DFT results

| compound | symmetry | case | method | remark | electron-phonon resistivity at 300 K [μΩ·cm] |
|---|---|---|---|---|---|
| RuPt$_2$Zn | I$\bar{4}$m2, No. 119 | - | r²SCAN | - | 51 |
| BaSrPtGa | R3m, No. 160 | - | r²SCAN | doubtful | 64 |
| Ta$_3$W$_4$Ti | Pmm2, No. 25 | - | GGA-PBEsol | - | 82 |
| HfZr$_3$C$_4$ | Pm$\bar{3}$m, No. 221 | - | r²SCAN | - | 19 |
| NbMoSi | P-62m | - | r²SCAN | - | 64 |
| Pd$_6$Ge$_2$Si | P$\bar{6}$2m, No. 189 | at the lattice parameters of Ni$_6$Ge$_2$Si | GGA-PBEsol | - | 8 |
| BaScSe$_2$ | R$\bar{3}$m, No. 166 | - | r²SCAN | - | 27 |
| HfZr$_2$Zn$_3$ | P4/mmm, No. 123 | - | r²SCAN | doubtful | 29 |
| RuIr$_2$ | I4/mmm, No. 139 | - | GGA-PBEsol | - | 6 |
| Ti$_3$TaAl$_2$C$_2$ | P3m1, No. 156 | at the lattice parameters of Ti$_3$TaIn$_2$C$_2$ | GGA-PBEsol | - | 27 |
| MgTiNiCu | F-43m | - | GGA-PBEsol | - | 28 |
| D019 WIr$_3$ | - | - | r²SCAN | - | 18 |
| CuSc$_2$InN | P4/mmm, No. 123 | - | GGA-PBEsol | - | 22 |
| ScNiSi | P$\bar{6}$2m, No. 189 | at the lattice parameters of ScNiAl | r²SCAN | - | 31 |
| TaMoC$_2$ | R3m, No. 160 | - | r²SCAN | - | 26 |
| ZrAuCuIn | F$\bar{4}$3m, No. 216 | at the lattice parameters of ZrIrCuIn | GGA-PBEsol | - | 24 |